Computed values

Q: What does PBEsol give for SrPbF6 (space group R-3)?
A: The E_f is -2.67 eV atom⁻¹.

Q: What does optPBE-vdW give for ScAuSn (space group P6_3mc)?
A: The E_f is -0.68 eV atom⁻¹.

Q: What does r2SCAN+rVV10 give for TiV2SiC4 (space group Pmm2)?
A: The E_f is -0.09 eV atom⁻¹.

Q: What does r2SCAN+SOC give for Fr3Cs3H2Cl4 (space group C2/m) (remark: doubtful: it includes the strain energy of another functional's geometry)?
A: The E_f is -1.54 eV atom⁻¹.

Task: estimate the PBEsol result for Ba4Si2Se3S5 (space group P1).
Answer: E_f -1.60 eV atom⁻¹

Task: estimate the PET-OMat-S (machine-learned potential) result for V5Si (space group Cmmm).
Answer: E_f -0.26 eV atom⁻¹

Task: estimate the PET-OMat-S (machine-learned potential) result for MnFeAl (space group P4/nmm).
Answer: E_f -0.25 eV atom⁻¹

Q: What does PET-MAD-S 1.6+D3(BJ) (machine-learned potential) give for Cd2AsAt (space group I-42d)?
A: The E_f is -0.36 eV atom⁻¹.

Task: estimate the HSE06 result for Ti5Ge (space group Cmmm) (remark: doubtful: it includes the strain energy of another functional's geometry).
Answer: E_f -0.27 eV atom⁻¹

Q: What does PET-OMAD-S (machine-learned potential) give for Lu2ZnSb (space group Amm2)?
A: The E_f is -0.62 eV atom⁻¹.

Task: estimate the PET-MAD-S 1.6 (machine-learned potential) result for Ba4N2HI (space group R-3m).
Answer: E_f -1.02 eV atom⁻¹

Task: estimate the SevenNet-0 (machine-learned potential) result for NbWCN (space group Amm2).
Answer: E_f -0.32 eV atom⁻¹